DFT results

[RPBE//r2SCAN+rVV10] hydroxylated α-cristobalite SiO2(101) with 4.9 single silanols per nm², etch step (*NH)3SiF + HF(g) → (*NH)2SiF2 + *NH2 (HF breaking the Si-N back bond; NH in place of three of the site's O neighbours), surface area of 1.63 nm² per cell (remark: r2SCAN+rVV10 missed its lab check on barriers): activation energy from the adsorbed state = 1.10 eV, transition state energy with respect to the separated reactants = 0.73 eV, barrier height for the reverse reaction = 0.62 eV